First-principles data

Cu(111) (bare) versus SiOCH, represented by methylated amorphous SiO2 with 2.8 Si–CH3 and 1.4 OH per nm², initial uptake of bis(ethylcyclopentadienyl)ruthenium after the inhibitor hexanethiol (100 Pa; a layer with a one-molecule gap in each cell wherever it stays), precursor at 10 Pa by transition-state theory on r2SCAN+rVV10 (no better than guessing on published processes) (remark: this method missed its lab check on sticking probabilities; first steps on ideal surfaces, not a film's selectivity; one patch of a glass that a learned potential made; the slab may have a lower form; this approach missed its lab check on selectivity; uptake on Cu(111) is rough; uptake on SiOCH may be too high) -> log10 of the uptake selectivity for Cu(111) over SiOCH (ratio of rates) at 250 °C -5.8